DFT-HSE06 run on Ti2MoPt [P4/mmm, No. 123] finished: lowest optical phonon at the zone centre (negative if imaginary) = 115.1 cm⁻¹
BEEF-vdW run on strontium orthosilicate [I4/mmm, No. 139] finished: lowest optical phonon at the zone centre (negative if imaginary) = 141.9 cm⁻¹
MACE-MPA-0 (machine-learned potential) run on CaCoNi2Ga4 [R-3m, No. 166] finished: lowest optical phonon at the zone centre (negative if imaginary) = 81.38 cm⁻¹
rVV10 run on C6H14Fe2N4O4Te2 [P-1, No. 2] finished: lowest optical phonon at the zone centre (negative if imaginary) = 35.58 cm⁻¹
PET-OMat-S (machine-learned potential) run on ZrTi6C2N5 [Cm] finished: lowest optical phonon at the zone centre (negative if imaginary) = 169.0 cm⁻¹
DFT-r2SCAN run on VMnCoCu [Pmmm, No. 47] (remark: doubtful) finished: lowest optical phonon at the zone centre (negative if imaginary) = 183.6 cm⁻¹
MACE-MPA-0 (machine-learned potential) run on InPb2 [I4/mmm] finished: lowest optical phonon at the zone centre (negative if imaginary) = 29.84 cm⁻¹
AM05 run on LiAg2SbSe4 [P-42m, No. 111] finished: lowest optical phonon at the zone centre (negative if imaginary) = 18.22 cm⁻¹